When tetragonal Cr₄NiP (space group No. 124) is calculated with GGA-PBE, the net moment is 0.0 μB/atom. We ran PBEsol+D3(BJ) on tetragonal GeS₂ (space group No. 122) (in the unit cell of SiS₂) and found that its calculated smallest direct gap is 1.650 eV. We ran GGA-PBE on tetragonal ordered PbZr₀.₅Ti₀.₅O₃ (space group No. 123) (remark: without LO-TO splitting) and found that its top optical phonon is 707 cm-1. When rhombohedral ordered ScIn₀.₅Ga₀.₅O₃ (space group No. 146) is calculated with GGA-PBEsol, the lattice constant a is 5.291 Å, the lattice constant c is 13.97 Å, the density is 5.448 g/cm³, the mean distance to the nearest neighbour is 2.015 Å, the shortest distance from O to its first shell of neighbours is 1.962 Å and the longest distance from O to its first shell of neighbours is 2.261 Å. When hexagonal Mg₂PtPb (space group No. 194) (at 0.5 GPa) is calculated with GGA-PBEsol, the density of states within about 0.2 eV of the Fermi level is 0.194 states/eV per atom. We ran GGA-PBE on tetragonal ordered BaHg₀.₅Zn₀.₅O₂ (space group No. 123) (biaxially strained by -2% in the (001) plane) and found that its strain normal to the (001) plane is 1.052 %. When rhombohedral ordered SnS₁.₇₅Se₀.₂₅ (space group No. 160) (uniaxial strain ∥ [0001]: +2%) is calculated with GGA-PBE, the volume is 25 Å³/atom. When trigonal ordered In₀.₂₅Ga₀.₇₅Te₀.₅Se₀.₅ (space group No. 156) is calculated with HSE06@PBE, the calculated band gap is 0.8 eV.